Simulation summary

Compound & Space group & Case & Functional & Remark & Result \\
\hline
orthorhombic BC$_{2}$N & Pmm2 & (100) biaxial strain, ε$_{∥}$ = -2.25%, ε$_{⊥}$ = 0 & GW (G0W0@PBE) & - & calculated min. direct gap 3.353 eV \\
orthorhombic MnCoN & Pnma & - & GGA-PBEsol & - & average volume per atom 8.7 Å^3/atom \\
tetragonal V$_{2}$MoS$_{6}$ & P4$_{2}$/mnm & P = 10 GPa & r2SCAN meta-GGA & - & lattice constant a 5.608 Å; c 9.456 Å; mass per unit volume 4.358 g/cc; average nearest-neighbour interatomic distance 2.237 Å; minimum first-shell distance around Mo 2.329 Å; longest Mo bond length in the first coordination shell 2.423 Å \\
ordered InTe$_{0.5}$Se$_{0.5}$ & - & isolated sheet, isotropic in-plane strain of -1.5% & GGA-PBEsol & doubtful & CBM depth below vacuum 4.31 eV \\